DFT results

With DFT (LDA), we obtain for BeBrCl (Pbam, no. 55) a hole mass (harmonic mean over directions) of 1.603 m_e.